Simulation summary

| Compound | Space group | System | lab value | Method | Remark | Result |
|---|---|---|---|---|---|---|
| BaSeBr | Immm | - | - | PBEsol | - | theoretical E_gap 1.48 eV |
| Si3Al2C2N3 | R3m | at 16 GPa | - | PET-OMat-S (machine-learned potential) | - | V/N 8.1 Å³ per atom |
| boron monoselenide | R-3m | at 3 GPa | - | HSE06+D3 | - | V/N 15.1 Å³ per atom |
| BiSnPdSb | Pm | - | - | PBEsol | - | formation energy per atom 0.05 eV atom⁻¹ |
| hexagonal close-packed ruthenium | - | under uniaxial strain of -1.5% in the [11-20] direction | unstrained Ru (P63/mmc): density 12.2 g/cm³ (at STP); unstrained Ru (hcp, P63/mmc): a = 2.7, c = 4.28 Å | r²SCAN | - | unit-cell parameter a 2.707 angstrom; lattice parameter c 4.276 angstrom; volumetric mass density 12.49 g/cm³; mean nearest-neighbour (NN) spacing 2.641 angstrom; shortest Ru–neighbor distance in the first coordination shell 2.641 angstrom; first-shell Ru bond distance (max.) 2.707 angstrom |
| MgV2B6 | P6/mmm | - | - | HSE06 | doubtful: it includes the strain energy of another functional's geometry | formation energy per atom -0.56 eV atom⁻¹ |
| LaCu3As2 | P-3m1 | - | - | r²SCAN | - | volumetric mass density 7.624 g/cm³; mean nearest-neighbour (NN) spacing 2.597 angstrom; unit-cell parameter a 4.158 angstrom; lattice parameter c 6.972 angstrom; mean first-shell distance at the Cu site 2.639 angstrom |
| NiGe3S4 | Pmmm | on the lattice of SnGe3S4 | - | PBEsol | - | theoretical E_gap 0.00 eV |
| Sn3ZrSe8 | P-3m1 | - | - | HSE06+D3 | - | unit-cell parameter a 7.623 angstrom; lattice parameter c 6.330 angstrom; volumetric mass density 5.625 g/cm³; mean nearest-neighbour (NN) spacing 2.697 angstrom; shortest Sn–neighbor distance in the first coordination shell 2.686 angstrom; first-shell Sn bond distance (max.) 2.711 angstrom |
| Ti2CrZn | P4/mmm | - | - | SCAN | - | V/N 14.5 Å³ per atom |
| V2FeTeSe5 | Cm | using the FeV2TeS5 cell parameters | - | r²SCAN+rVV10 | - | magnetic moment per atom 0.27 μB per atom |
| PtGeO | Pca21 | - | - | HLE17 | - | m_e* 0.26 m₀ |
| Na2BeF4 | I-42m | - | - | HSE06 | - | theoretical E_gap 9.11 eV |
| PtIrCa2O6 | P-3m1 | - | - | PBEsol | - | formation energy per atom -1.46 eV atom⁻¹ |
| In4SbAs3Ge4S4 | R3m | - | - | PBEsol | - | formation energy per atom -0.15 eV atom⁻¹ |
| WRu3CoSi5 | P4mm | -1.2% biaxial strain in the (001) plane | - | mBEEF | - | theoretical E_gap 0.00 eV |
| ZnHg2MgSe4 | Ama2 | - | - | N12 | doubtful: it includes the strain energy of another functional's geometry | ΔE relative to the I-42m configuration 9.230 meV atom⁻¹ |
| Al2CS | I-42d | - | - | LDA | - | V/N 14.9 Å³ per atom |
| Ni3Pt4Pd2Fe3 | P2/m | - | - | EAM (force field) | without LO-TO splitting | highest-frequency Γ mode without LO–TO splitting 252 1/cm |
| CdI2-type nickel dioxide | - | under uniaxial strain of -1.6% in the [1-100] direction | - | MGGAC | doubtful | m_e* 0.92 m₀ |
| nickel tungstate | P2/c | ↑↑ spin arrangement | - | LDA | - | magnetic moment per atom 0.33 μB per atom |
| Aurivillius-phase barium bismuth niobate | - | - | - | TASK | - | optical absorption threshold at 10 per micron 4.037 eV; reflectivity at 589 nm 16.40 %; index of refraction n for 589 nm light 2.361; extinction coefficient at 589 nm 0.000; index of refraction n for 193 nm light 2.240; extinction coefficient at 193 nm 1.580 |
| CrZr3Se8 | P-3m1 | - | - | LDA | - | electronic density of states near the Fermi level (within about 0.4 eV) 0.366 states/eV per atom; spin polarisation of the electronic states near the Fermi level 49.41 %; maximum local spin moment 2.820 μ_B |
| Zn3Au | Pmm2 | - | - | r²SCAN | - | electronic density of states near the Fermi level (within about 0.2 eV) 0.214 states/eV per atom; average Fermi velocity 12.58 10⁵ m/s |
| SnCa3F2 | Cmcm | at 1.5 GPa | - | N12-SX | - | theoretical E_gap 1.40 eV |
| ZrSn2 | P6422 | - | - | vdW-DF-cx | - | electronic density of states near the Fermi level (within about 0.2 eV) 0.438 states/eV per atom |
| Nb2TiTaC4 | P3m1 | - | - | vdW-DF3-opt2 | doubtful | electronic density of states near the Fermi level (within about 0.2 eV) 0.466 states/eV per atom |
| Ni7Ge4 | Imm2 | - | - | PBEsol | - | V/N 12.0 Å³ per atom |
| SnPd2Zr2 | P4/mbm | - | - | PBEsol | - | formation energy per atom -0.75 eV atom⁻¹ |
| HgBaGe | P63/mmc | using the BaHgSn cell parameters | - | r²SCAN | - | mean nearest-neighbour (NN) spacing 3.153 angstrom; avg. NN distance at the Ge site (3 neighbors) 2.857 angstrom |
| TlH2N | P21/m | - | - | HSE06 | - | theoretical E_gap 1.36 eV |
| Ti4Zr4CN | C2/m | - | - | PBEsol | - | avg. NN distance at the Ti site (3 neighbors) 2.085 angstrom |